Calculated properties

* a free-standing (001) film of 6 cation layers cut from tetragonal (P42/nmc) ZrO2, indexed on a 3.6 × 3.6 × 5.2 Å cell, bare: HSE06 on r2SCAN+rVV10 geometries (remark: not checked against measurements; the k-mesh can miss a band edge) electron affinity from the bulk CBM, averaged over both surfaces 3.15 eV
* a free-standing (111) film of 5 cation layers cut from polar orthorhombic (Pca21) HfO2, polar axis c, with 1 × (O replaced by N on the positive face and O replaced by F on the negative face) per 45 Å² cell: one-shot HSE06 on r2SCAN+rVV10 orbitals and geometries (remark: not checked against measurements; the k-mesh can miss a band edge) electron affinity χ of the positively poled surface, referenced to the bulk conduction band minimum 1.41 eV, Eea relative to the bulk conduction-band edge (negatively polarised face) 1.79 eV
* free-standing Hf0.5Zr0.5O2 slab (parent phase: monoclinic P21/c, orientation: (001), cation layers: 6), 2 H2O adsorbed on each side of the slab per 27 Å² cell, alternating Hf and Zr cation planes: HSE06 on r2SCAN+rVV10 geometries (remark: not checked against measurements; sensitive to the arrangement of H; the k-mesh can miss a band edge) electron affinity Eea of the termination with the higher vacuum energy, using the bulk conduction band edge 1.74 eV, EA (bulk band edge, lower-vacuum-level surface) 1.50 eV
* freestanding (100)-oriented brookite (Pbca) TiO2 film 8 cation layers thick, indices based on a 9.2 × 5.4 × 5.1 Å unit cell, bare surfaces: HSE06 on r2SCAN+rVV10 geometries (remark: not checked against measurements; the k-mesh can miss a band edge) electron affinity from the bulk CBM, averaged over both surfaces 4.89 eV